- CH2OH adsorbed on F-precovered Mo(110) with 7.1 F atoms per nm², 1.12 nm² of surface per periodic cell: rev-vdW-DF2 (remark: this method missed its lab check on clean surfaces; the layer rearranges into a higher form than its reference, and a lower one may exist) formation energy E_f with respect to gaseous CH4, H2O and H2 0.87 eV, adsorption energy penalty vs. the clean surface (positive = weaker binding) 0.39 eV
- cubic GaP (F-43m, no. 216), P-site Ge at a perfect (undissociated) screw dislocation, Burgers vector 1/2⟨110⟩, line along ⟨110⟩, core structure: glide set, reconstructed with a double period, one defect per 15.4 Å of line: DFT-r2SCAN (remark: this method missed its lab check in Si) dislocation binding energy for a Fermi level 0.16 eV above the valence band maximum, positive if attractive 1.22 eV, dislocation binding energy for a Fermi level 1.38 eV above the valence band maximum, positive if attractive 0.70 eV
- HBr/m-ZrO2(-111) at a coverage of 0.8 HBr per nm², starting from the clean surface, simulation cell with a 1.33 nm² cross-section parallel to the surface: r2SCAN+rVV10 (remark: from a provisional projection) avg. ICOHP (Zr–O back bonds, intact), before modification, surface Zr binding 1 added Br -4.45 eV, post-modification mean ICOHP of surviving back bonds to O at surface Zr bonded to 1 added Br -3.96 eV
- polar Pca2₁ phase of HfO2 with 18.8 cat.% Dy and compensating vacancies on 4.69% of O sites, at zero stress, single quasirandom Hf26Dy6O61 supercell without domain walls, tensor axes: 1 long axis, 3 along P (P = 0 in fluorite): DFT-r2SCAN (remark: not checked against measurements; the polar phase is strongly distorted) piezoelectric charge coefficient (d33) -0.6 pm/V, piezoelectric charge coefficient (d31) 0.5 pm/V, piezoelectric charge coefficient (d32) -0.7 pm/V, piezoelectric charge coefficient (d15) 3.7 pm/V, piezoelectric charge coefficient (d24) 8.7 pm/V, effective thin-film piezoelectric constant d33,f, clamped in plane, along c -0.57 pm/V
- diamond cubic Si (Fd-3m, no. 227), C_{i}–Ga_{Si} center, charge 0, C2v symmetry, atom: the defect's C, with 2 Si and 1 Ga as neighbours: DFT-r2SCAN highest single-atom vibrational wavenumber with all other atoms frozen 866 1/cm, Einstein wavenumber along the intermediate principal axis (all other atoms fixed) 626 1/cm, ν̃_E (softest axis, all other atoms fixed) 271 1/cm
- Ga2O3 (amorphous), O atom (bonded to 3 Ga; 2.67 Å from the defect) at an O vacancy holding two H (charge +2; as one H on metal and a hydroxyl; the missing O was bonded to 3 Ga; nearest metals Ga at 1.8 Å, Ga at 1.9 Å, Ga at 2.2 Å, Ga at 2.8 Å and Ga at 2.9 Å): DFT-r2SCAN (remark: such values missed their lab check; a learned potential made the glass) ¹⁷O quadrupolar coupling constant C_Q 5.08 MHz, η (EFG) 0.66
- dissociation of gas-phase WBr2⁺ into WBr⁺ and Br: ωB97M-V//ωB97X-D3(BJ) (remark: not checked against measurements) 0 K dissociation energy 3.71 eV
- SiClI* dissociation to SiI* + Cl* on the NiSi(111) surface exposing both Ni and Si: rev-vdW-DF2 (remark: not checked against measurements; the surface itself rearranges; a bond is so stretched that an adsorbate may be little more than its pieces) Δ_rE for separately adsorbed species -0.80 eV
- HCl_ads → Cl_ads + H_ads on θ-CuAl2(001), Al-terminated: r2SCAN+rVV10//rev-vdW-DF2 (remark: not checked against measurements) Δ_rE for separately adsorbed species -1.49 eV
- rutile-phase TiO2 doped substitutionally with 1 N in place of O and interstitially with 1 H per 8 formula units, single-domain Cm phase, lowest-energy configuration sampled, clamped at its stress-free lattice, 0 K, parent rutile axes ordered a ≤ b: r2SCAN+rVV10 with its own Born charges and ε∞ (remark: this method missed its lab check; a very soft mode makes the permittivity uncertain along one axis; undoped rutile TiO2 comes out much too soft) static k-value in the a direction 138, static dielectric constant along b 173, static relative permittivity along the c axis 279
- amorphous HfO2 with 6.7 OH per nm², reaction O-H* + HfCp2Me2 → O-Hf(C5H5)2Me* + CH4 (HfCp2Me2 = bis(cyclopentadienyl)dimethylhafnium) at a full inhibitor layer of acetic acid (bound by AcOH + OH* → C2H3O2* + H2O; 6.7 per nm²), less one molecule per cell,, 1.19 nm² cell: r2SCAN+rVV10 (remark: not checked against measurements; a surface atom is drawn up, over an unknown barrier; one patch of a glass that a learned potential made) adsorbed-product state energy with respect to the isolated reactants -1.62 eV, overall reaction energy, separated reactants to separated products -1.38 eV
- wurtzite GaN, Ge_{N} center, charge +2, spin 3/2, about C3v symmetry, nucleus: N with 4 Ga at 1.90 to 1.97 Å, 3.2 Å from the atom with the most spin, mean of 3 alike: DFT-HSE06 ¹⁴N A-tensor eigenvalue of smallest magnitude 2.07 MHz, ¹⁴N HFC principal value A_ii (second largest in magnitude) 2.07 MHz, largest-magnitude principal value of the ¹⁴N hyperfine tensor 6.88 MHz, core-polarization correction to the ¹⁴N Fermi-contact hyperfine coupling -1.51 MHz
- dried amorphous SiO2, with strained, exposed Si and 1.4 free OH per nm², C atom (bonded to 3 H and C; one of 3 alike) of intact adsorbed tBuCOOH, coverage 0.69 per nm²: PBEsol ΔSCF on r2SCAN+rVV10 geometries (remark: not checked against measurements; one small patch, and a learned potential made the glass; the surface is metastable, as it has a lower form; at best metastable, as a reacted form is lower) core-level C 1s binding-energy shift (relative to C bonded to 3 H and C in gaseous tBuCOOH) 0.46 eV
- isolated P⁰–Re⁰ atom pair, lowest-energy electronic solution found: scalar-relativistic r2SCAN highest occupied molecular orbital energy at a separation of 2 Å -4.67 eV
- monoclinic InGaZnO4 (P2/m, no. 10), Zn_{Ga}–Zn_{Ga} center, Ga and Zn ordered in rows, charge 0, spin 1, about C2h symmetry, nucleus: Zn with 4 O at 1.93 to 2.01 Å, part of the defect, 2.01 Å from the atom with the most spin, mean of 2 alike: DD-PBE0 on HSE06 geometries net spin within the atom's Voronoi cell 0.018 electrons
- aqueous-phase hydrolysis by H2O of the Si–N bond of the SiO_xN_y model cluster Si(OSiH3)(NH2)2-NHSiH3, 3 additional explicit water molecules, pure water, associative mechanism: LC-ωPBE-D3(BJ)/SMD//B3LYP-D4 (remark: this method missed its lab check; in ωB97M-V/SMD it lies below a neighboring minimum, so is no barrier from that side) relative Gibbs energy of TS2 (hydrogen transfer, 25 °C, separated reactants as zero) 30.3 kJ/mol, Gibbs free energy of TS3 (H transfer) relative to the separated reactants at 25 °C 27.2 kJ/mol
- solid Mo(dmamp)2(NtBu)2, molecular crystal, space group P-1, 2 formula units per primitive cell, hypothetical packing copied from the W analogue: rev-vdW-DF2 (remark: this method missed its lab check on differences between like compounds; this functional's sublimation energies depend on the pseudopotentials) ΔE_sub (static, no vibrations) 130.3 kJ/mol, approximate solid-to-gas enthalpy change at 298 K (static energy change − 2RT) 125.3 kJ/mol, E_coh (relative to isolated molecules at the in-crystal geometry) 143.4 kJ/mol, energy of the gas-phase optimised molecule relative to the isolated molecule in its crystal conformation -13.1 kJ/mol
- Co (P63/mmc), free-standing 0.2 nm thick (0001) film, 1 atomic layer, 300 K, current along [11-20]: DFT-PBEsol (remark: not checked against measurements) ballistic conductance normalised to width 8.17 G₀/nm, conductance per unit cross-section in the ballistic limit 3.19 ×10¹⁵ S/m², ballistic conductance per unit area normalised by its bulk value 2.86, (σ/τ)/(σ/τ)_bulk at equal constant τ 3.34, majority-spin fraction of the ballistic conductance 22 %
- β-Si3N4 (P63/m), interstitial Pt, charge -1, spin 1/2, about C3h symmetry, nucleus: Si with 4 N at 1.72 to 1.74 Å, 3.97 Å from the atom with the most spin, mean of 6 alike: r2SCAN on HSE06 geometries (remark: this charge is never the stable one) net spin within the atom's Voronoi cell 0.003 electrons
- gaseous InH(NH3), name: amminehydridoindium: ωB97M-V without VV10//ωB97X-D3(BJ) (remark: not checked against measurements) mean static electronic polarizability volume α′ 10.5 Å³
- cubic Ni3Si (Pm-3m, no. 221), Ni_Si-V_Si pair: DFT-r2SCAN (remark: not checked against measurements; uses lower magnetic states in which it wasn't relaxed) migration volume 2.6 Å³, attempt frequency from Vineyard theory 76 THz, magnitude of the imaginary frequency at the saddle point 3.8 THz
- abstraction reaction Al(C2H5)3 + CH3 → Al(CH3CH)(C2H5)2 + CH4 in the gas phase: ωB97M-V//ωB97X-D3(BJ) enthalpy change from reactants to products at 298 K -52.9 kJ/mol, ΔG_rxn (100 °C, 1 bar) -53.3 kJ/mol, ΔG_rxn (200 °C, 1 bar) -53.3 kJ/mol, ΔG_rxn (300 °C, 1 bar) -53.2 kJ/mol, ΔG_rxn (400 °C, 1 bar) -53.1 kJ/mol
- cubic NiAl (Pm-3m, no. 221), vacancy-mediated Mn diffusion, at a Ni lattice site with a paired Ni vacancy, rich limits bounded by the pure elements or by spontaneously forming vacancies, no competing compounds included: RPBE on r2SCAN geometries (remark: the same calculation in r2SCAN missed its lab check; an upper bound; diffusion in real samples may be far faster) activation energy of diffusion with equilibrium vacancies, Ni-rich 3.43 eV, activation energy of diffusion with equilibrium vacancies, Al-rich 2.39 eV
- Zn(acac)2 on hydroxylated α-Al2O3(0001) (15.3 bridging OH/nm²), intact molecule, surface coverage 0.73 nm^-2: r2SCAN+rVV10 net Bader charge of the adsorbate -0.03 e, vacuum-level change caused by the adsorbate 0.30 eV
- a-In–Ga–Zn–O with cation ratio In:Ga:Zn = 2:1:1, Ga atom (bonded to 4 O at 1.83 to 1.88 Å), undefected host, quenched structure no. 6: HSE06 on r2SCAN geometries (remark: such values missed their lab check; a learned potential made the glass) ⁷¹Ga quadrupolar coupling constant C_Q 19.5 MHz
- 4H-SiC (P63mc), Er on C's site, 4H polytype, quasi-cubic (k) C site, charge +3, Er relaxed off the site, like an interstitial beside a vacancy, no free-carrier scattering, 1e20 defects/cm³: r2SCAN + T-matrix and Boltzmann transport (remark: this method missed its lab check on dopants that give free carriers; the defect's scattering is probably a little low) avg. phonon-defect relaxation rate 1/τ_def (f = 2 THz) 6.9 ns⁻¹, avg. phonon-defect relaxation rate 1/τ_def (f = 3 THz) 460 ns⁻¹, avg. phonon-defect relaxation rate 1/τ_def (f = 4 THz) 270 ns⁻¹, avg. phonon-defect relaxation rate 1/τ_def (f = 6 THz) 130 ns⁻¹, avg. phonon-defect relaxation rate 1/τ_def (f = 8 THz) 250 ns⁻¹, avg. phonon-defect relaxation rate 1/τ_def (f = 12 THz) 250 ns⁻¹
- Si–O scission in SiO2 by F⁻(aq) with NH4⁺(aq) (cluster model: Si(OSiH3)2F-OSiH3), associative mechanism, 3 additional explicit waters, preformed etchant complex at 1 mol/L: LC-ωPBE-D3(BJ)/SMD//B3LYP-D4 (remark: this method missed its lab check) Gibbs free energy of activation ΔG‡ at 25 °C for the greatest climb from the reactants or any previously reached minimum 71.1 kJ/mol, common logarithm of the transition-state theory (TST) rate per bond per second with 1 molar pre-associated etchant at 25 °C 0.3
- a-In–Ga–Zn–O with cation ratio In:Ga:Zn = 10:1:1, O atom (neighbours Zn at 1.92 Å (which has 4 O), In at 2.07 Å (6 O), In at 2.11 Å (6 O)), undefected host, quenched structure no. 3: LAK ΔSCF on r2SCAN geometries (remark: not checked against measurements; a learned potential made the glass) O 1s binding energy relative to the average for oxygen in the defect-free film -0.56 eV
- nonpolar o-HfO2 (Pbcn) with a cation-site Si fraction of 6.25% and uncompensated vacancies on 1.56% of the O sites, cell and ions relaxed to zero stress, single Hf30Si2O63 SQS cell: HSE06 on r2SCAN+rVV10 geometries (remark: not checked against measurements) computed bandgap (counting any defect levels) 2.73 eV
- hydrogenated amorphous silicon nitride (SiN:H) with 20% H (modelled as Si44N62H26), reaction Si-N + H2 → Si-H + H-N of one molecule with one Si-N bond, at one 1.88 Å bond picked for a low transition state, with the attacked Si bonded to 4 N, and the leaving N to 3 Si at angles of 119° and 129° to the bond: PBE0-D3(BJ) on r2SCAN+rVV10 geometries (remark: the same calculation in r2SCAN+rVV10 missed its lab check on reaction energies; the glass is a bond-switching model; counted from a lower form of the glass) net reaction energy E_rxn (reference: molecule in vacuum and empty glass matrix, negative values favorable) -0.90 eV
- amorphous In-Zn oxide (In:Zn = 1:3), Zn atom (bonded to 4 O; 3.73 Å from the defect) at an O vacancy (charge +2; the missing O was bonded to 1 In and 3 Zn; nearest metals In at 2.1 Å, Zn at 2.3 Å, Zn at 2.7 Å, Zn at 3.1 Å and Zn at 3.2 Å): LAK on r2SCAN geometries (remark: such values missed their lab check; a learned potential made the glass) ⁶⁷Zn NQCC (C_Q) 26.3 MHz
- polar Pca2₁ phase of ZrO2 with 6.25 cat.% Sc and compensating vacancies on 1.56% of O sites, (001) layer biaxially strained by +3%, one Zr30Sc2O63 quasirandom cell, no configurational averaging: HSE06 on r2SCAN+rVV10 geometries (remark: not checked against measurements) computed bandgap (counting any defect levels) 4.94 eV